DFT results

a-SiO2 (4.1 OH/nm²), dimethylbis(methylcyclopentadienyl)hafnium adsorbed on a full inhibitor layer of bis(dimethylamino)dimethylsilane (bound by SiMe2(NMe2)2 + H* → SiC4H12N* + C2H7N; 2.1 per nm²), surface cell area 1.45 nm² by optB88-vdW//r2SCAN+rVV10 (remark: not checked against measurements; one patch of a glass that a learned potential made; the slab has a lower form) => molecular adsorption energy (negative if bound) -1.21 eV